Calculated properties

HSE06 run on ScAg2InO4 (P-3m1), (10-10) surface, 11.2 Å film finished: electron affinity (EA) = 4.07 eV
HSE06 run on ordered PdSe0.5S1.5 (Pc), sheet, 3 layers finished: electron affinity (EA) = 4.47 eV